Simulation summary

optB88-vdW//r2SCAN+rVV10 gives MoOCl4 adsorbed on low-cristobalite SiO₂(101) carrying 4.9 surface-bound NH₂ species per nm² (surface cell area 1.63 nm²) (remark: not checked against measurements; the slab has a lower form; the surface is metastable, as it has a lower form) a ΔE_ads for the molecularly adsorbed state (negative = stable) of -1.32 eV.
r2SCAN+rVV10 predicts that (1,3-cyclohexadiene)(methylcyclopentadienyl)iridium adsorbed on bare Cu(111) (0.88 nm² cell) has a ΔE_ads for the molecularly adsorbed state (negative = stable) of -0.92 eV.
rev-vdW-DF2//r2SCAN+rVV10 gives bis(cyclopentadienyl)nickel adsorbed on bare TiN(100) (1.16 nm² cell) (remark: not checked against measurements; the adsorbed molecule has a nearly broken bond) a ΔE_ads for the molecularly adsorbed state (negative = stable) of -1.93 eV.
HSE06-D3(BJ)//r2SCAN+rVV10 gives tetrakis(tert-butoxo)hafnium adsorbed on Cl-terminated monoclinic HfO₂(1̄11) (2.3 terminal and 6.9 bridging Cl nm⁻²) (surface cell area 1.31 nm²) (remark: not checked against measurements; includes the strain of a crowded layer) a ΔE_ads for the molecularly adsorbed state (negative = stable) of -1.20 eV.
optB88-vdW//r2SCAN+rVV10 predicts that H2 adsorbed on hydroxylated monoclinic ZrO2(-111), with 4.5 bridging OH per nm², carrying the product of O-H* + Ru(EtCp)(NC4H4) → O-Ru(EtCp)* + pyrrole (surface cell area 1.33 nm²) (remark: not checked against measurements; the precursor's own reaction is doubtful) has a ΔE_ads for the molecularly adsorbed state (negative = stable) of -0.19 eV.
RPBE//r2SCAN+rVV10 gives tris(acetylacetonato)ruthenium adsorbed on bare tungsten(110) (surface cell area 1.48 nm²) (remark: not checked against measurements; crowded by its periodic images; the adsorbed molecule has a nearly broken bond) a ΔE_ads for the molecularly adsorbed state (negative = stable) of -2.21 eV.
r2SCAN+rVV10 predicts that MoO2Cl2 adsorbed on a full inhibitor layer of aniline (bound by aniline → C6H6N* + ½ H2; 3.3 per nm²) on bare Ru(10-10) (0.92 nm² cell) (remark: not checked against measurements; r2SCAN+rVV10's magnetism here may be an artefact; the inhibitors move aside, over an unknown barrier) has a ΔE_ads for the molecularly adsorbed state (negative = stable) of -1.12 eV.
rev-vdW-DF2//r2SCAN+rVV10 predicts that HfCl4 adsorbed on a full inhibitor layer of pinacolborane (bound by HBpin + H* → BC6H12O2* + H2; 1.7 per nm²) on a-Si₃N₄ with an areal density of 4.3 per nm² for NH₂ and 4.3 per nm² for NH (surface cell area 1.16 nm²) (remark: not checked against measurements; one patch of a glass that a learned potential made; the slab has a lower form) has a ΔE_ads for the molecularly adsorbed state (negative = stable) of -1.31 eV.
r2SCAN+rVV10 gives HfCl4 adsorbed on a full inhibitor layer of 3-hexyne (bound by hexyne + H* → C6H11*; 2.8 per nm²) on wurtzite-type CoO(0001) surface with a bridging OH coverage of 5.7 nm⁻² (model of the native oxide of Co) (surface cell area 1.40 nm²) (remark: not checked against measurements) a ΔE_ads for the molecularly adsorbed state (negative = stable) of -0.37 eV.
rev-vdW-DF2//r2SCAN+rVV10 gives bis(cyclopentadienyl)ruthenium adsorbed on Mo(110), with half a layer of O in threefold hollows (2×1) (1.12 nm² cell) (remark: not checked against measurements) a ΔE_ads for the molecularly adsorbed state (negative = stable) of -0.67 eV.
rev-vdW-DF2//r2SCAN+rVV10 predicts that MoCl5 adsorbed on θ-TaN(0001), with a full layer of NH in the places of the next N (0.89 nm² cell) (remark: not checked against measurements; crowded by its periodic images; includes a change of the surface's moments; its electronic state is in doubt; the adsorbed molecule is an ion) has a ΔE_ads for the molecularly adsorbed state (negative = stable) of -1.48 eV.